Computed values

Ru [Fm-3m] was studied in DFT (PBEsol), where its DOS near E_F (about ±0.2 eV) equals 1.090 states/eV per atom and its avg. Fermi velocity v_F equals 6.763 10⁵ m/s.
orthorhombic CaAg(010) surface [Cmcm] (film thickness 11.4 Å) was studied in DFT (r2SCAN) (remark: doubtful), where its DOS near E_F (about ±0.2 eV) equals 0.669 states/eV per atom.
Within WC, a (100) thin film of W3Mo2 (~13 Å thick ({211} of the parent cubic lattice), outermost W replaced by Ru) is found to have a DOS near E_F (about ±0.2 eV) of 0.915 states/eV per atom.
cubic LiPd2Cu [Fm-3m] was studied in DFT (PBEsol) (remark: doubtful), where its DOS near E_F (about ±0.2 eV) equals 0.443 states/eV per atom and its avg. Fermi velocity v_F equals 2.700 10⁵ m/s.
The (110) surface of TiVCN [P4/mmm] (10.4 Å film) was studied in DFT (PBEsol), where its DOS near E_F (about ±0.2 eV) equals 0.565 states/eV per atom.
Within DFT (r2SCAN), cubic Ni2MgSn [Fm-3m] is found to have a DOS near E_F (about ±0.2 eV) of 0.481 states/eV per atom and an avg. Fermi velocity v_F of 6.695 10⁵ m/s.
Within DFT (PBE), ZrTiSi2 [Pmc21] is found to have a DOS near E_F (about ±0.2 eV) of 0.305 states/eV per atom.
A 2D form of rhombohedral yttrium monochloride (YCl) [R-3m] (1 ML) was studied in vdW-DF-cx, where its DOS near E_F (about ±0.2 eV) equals 1.802 states/eV per atom.
Within DFT (PBEsol), Au3In [Pmmn] is found to have a DOS near E_F (about ±0.2 eV) of 0.308 states/eV per atom.
A (10-10) thin film of zirconium nitride (ZrN) (around 11 angstroms thick, outermost nitrogen swapped out for carbon) was studied in DFT (PBEsol) (remark: doubtful), where its DOS near E_F (about ±0.2 eV) equals 0.427 states/eV per atom.
Within DFT (PBE), the (010) surface of PtSi2C2Sn [Imm2] (4.8 Å film) is found to have a DOS near E_F (about ±0.2 eV) of 0.314 states/eV per atom.
Within DFT (PBEsol), AlCu [P-6m2] is found to have a DOS near E_F (about ±0.2 eV) of 0.242 states/eV per atom and an avg. Fermi velocity v_F of 8.289 10⁵ m/s.
Within BLYP, bcc lithium metal is found to have a DOS near E_F (about ±0.2 eV) of 0.485 states/eV per atom and an avg. Fermi velocity v_F of 8.279 10⁵ m/s.
hexagonal close-packed yttrium(10-10) surface (film thickness 15.6 Å) was studied in DFT (PBEsol), where its DOS near E_F (about ±0.2 eV) equals 1.915 states/eV per atom.
Within DFT (r2SCAN), orthorhombic YbBiSb [Amm2] (remark: doubtful) is found to have a DOS near E_F (about ±0.2 eV) of 0.660 states/eV per atom.
Within DFT (PBEsol), hexagonal Mg2PtSi(10-10) surface [P63/mmc] (film thickness 7.4 Å) (remark: doubtful: the k-mesh, or the interpolation on it, may be too coarse) is found to have a DOS near E_F (about ±0.2 eV) of 0.456 states/eV per atom.
tetragonal TiNiSi(100) surface [P4/nmm] (film thickness 5.4 Å) was studied in DFT (PBE), where its DOS near E_F (about ±0.2 eV) equals 1.022 states/eV per atom.
Within vdW-DF-cx, orthorhombic Mg2Cu2SnSb(100) surface [Pmn21] (film thickness 6.5 Å) is found to have a DOS near E_F (about ±0.2 eV) of 0.495 states/eV per atom.
rhombohedral La2SbBi(11-20) surface [R-3m] (film thickness 9.2 Å) was studied in DFT (PBEsol) (remark: doubtful), where its DOS near E_F (about ±0.2 eV) equals 0.239 states/eV per atom.
Within DFT (PBEsol), orthorhombic TiPtSi2(100) surface [Pmn21] (film thickness 4.0 Å) is found to have a DOS near E_F (about ±0.2 eV) of 0.613 states/eV per atom.
Within DFT (PBE), B19 MoPt is found to have a DOS near E_F (about ±0.2 eV) of 0.743 states/eV per atom and an avg. Fermi velocity v_F of 3.653 10⁵ m/s.
A (001) film of Ag (about 10 Å thick, with Cu for the outermost Ag) was studied in RPBE, where its DOS near E_F (about ±0.2 eV) equals 0.283 states/eV per atom.
Within DFT (PBEsol), monoclinic FeCo4(001) surface [C2/m] (film thickness 10.5 Å) is found to have a DOS near E_F (about ±0.2 eV) of 1.065 states/eV per atom, a spin polarization around the Fermi energy of -65.43 % and a highest spin magnetic moment among all atomic sites of 2.434 Bohr magnetons.
Within DFT (r2SCAN), trigonal Ni2In3 [P-3m1] is found to have a DOS near E_F (about ±0.2 eV) of 0.299 states/eV per atom.